Calculated properties

We ran BEEF-vdW on rescaled rev-vdW-DF2 geometries on outward diffusion of F at the Si-terminated tetragonal MoSi2(112) surface (the most weakly bound atom of an adsorbed layer of 4.8 F atoms/nm² (4 per cell), with the others left on the surface, from its most stable site 2.15 to 4.3 Å deep to that up to 2.15 Å deep) (remark: not checked against measurements; metastable, as a structure with a displaced host atom lies lower; not the effective barrier, as the route passes a lower minimum that would trap the atom) and found that its energy of the saddle point relative to the starting site (without zero-point energy) is 1.15 eV.